According to WC, B1 CsBr has a calculated minimum direct band gap of 4.596 eV. In the lab, CsBr (CsCl type, Pm-3m) shows a band gap of 7.3 eV (mostly low-temperature values).
According to GGA-PBEsol, indium gallium aluminum phosphide (In2GaAlP4) (space group Cm, #8) (on the lattice of In2GaAlAs4) has a calculated minimum direct band gap of 0.558 eV.
According to HSE06, titanium tin oxide (TiSn3O8) (space group C222, #21) has a calculated minimum direct band gap of 4.036 eV.
According to r2SCAN0, lead zirconium titanium oxide (Pb3Zr2TiO9) (space group Amm2, #38) (-3% biaxial strain in the (100) plane) (remark: doubtful: the step to a band edge, which was taken from another method's bands, may not hold here) has a calculated minimum direct band gap of 5.090 eV.